Computed values

According to r²SCAN, YAgSi (Pnma, #62) has a volume per atom of 20.1 A^3/atom.

At the PBEsol level, a (100) slab of BaMnCoP₂ (~8 Å thick, outermost Mn replaced by Ti) shows a work function Φ of 3.80 eV.

According to HSE06, the (100) face of Nb₇Mo (I4/mmm, #139) (slab thickness = 6.9 Å) has a calculated bandgap of 0.00 eV.

At the PBEsol level, SrAu₂Sn₂ (P2₁/m, #11) shows a volume per atom of 24.6 A^3/atom.

According to r²SCAN+SOC, Mg₄Pt₂Ag (R3̄m, #166) has a density of states within about 0.4 eV of the Fermi energy of 0.321 states/eV per atom.

According to r²SCAN, TiNiAl3 (Cmcm) has a formation energy of -0.30 eV per atom.

According to HISS, PtAu₅Sn₆Sb₆ (P1, #1) (pair arrangement: intermediate) (remark: doubtful) has a density of states within about 0.4 eV of the Fermi energy of 0.397 states/eV per atom.

According to LDA, the (112̄0) face of RbMoTeO₆ (P312, #149) (slab thickness = 5.3 Å) (remark: doubtful: the cell's symmetry or starting geometry may have kept it from a lower structure) has a work function Φ of 5.34 eV.

According to r²SCAN, neutral antisite yttrium on the indium sublattice (YIn) in LaY₂In₆ (P6/mmm, #191) (27-atom host supercell) has an average outward movement of the atoms coordinating the defect site of 0.059 Å and a largest atomic shift in the host crystal of 0.310 Å.

At the PBEsol level, the (010) face of BaTeI (Immm, #71) (slab thickness = 13.0 Å) shows an ionisation energy of 4.80 eV.

At the mBEEF level, zinc incorporated on the platinum sublattice (ZnPt) (site 2 of 2) in D024 TiPt₃ (site fraction 1/24) (remark: doubtful: it includes the strain energy of another functional's geometry) shows a ΔE_sub of 0.52 eV.

At the HSE06 level, a neutral missing zinc atom (VZn) in Cu₂ZnAlSe₄ (I4̄2m, #121) (32-atom host supercell) shows a density of states within about 0.4 eV of the Fermi energy of 0.470 states/eV per atom.

According to HSE06, a neutral F vacancy in Cs3H2F (P-3m1) (24-atom cell) has a calculated widest band gap in the vicinity of the Fermi level of 2.481 eV, a calculated gap between the highest occupied and lowest unoccupied levels of 0.653 eV, a net spin magnetisation per cell of 1 Bohr magnetons and a maximum local spin moment of 0.018 Bohr magnetons.

Measurements on bulk ZnIn2Se4 (defect chalcopyrite, I-4) find a band gap of 1.82 eV (298 K). According to mTASK, a sheet of ZnIn2Se4 (P3m1) (1 layer) has a calculated bandgap of 0.00 eV.

According to r²SCAN, the (10-11) surface of Na2ThAs2 (P-3m1) (13.7 Å film) has an electron affinity (EA) of 4.16 eV.

At the HSE06 level, the (112̄0) face of SrCuBi (R3m, #160) (slab thickness = 6.9 Å) (remark: doubtful: it includes the strain energy of another functional's geometry) shows an E_surf of 0.68 J/m².